r2SCAN+rVV10 predicts that the reaction BH3(g) → BH2* + H* (dissociative adsorption) at two top atoms that face each other across a trough (bare Si and bare Si) on otherwise H-covered Si(110) (1.25 nm² cell) (remark: not checked against measurements) has a reaction energy (from the separated reactants to the product) of -2.18 eV.

BEEF-vdW on rev-vdW-DF2 geometries predicts that an ordered monolayer of the amine C8H19N (R-NH2 → RNH2*, R = octyl) on bare RuAl(110) (3.99 molecules per nm², 1 per cell) (remark: not checked against measurements; r2SCAN+rVV10's magnetism here may be an artefact) has a reaction energy per molecule (from the uncoated surface and the gas, negative if favourable) of -1.09 eV and a work function of the uncoated surface of 4.91 eV.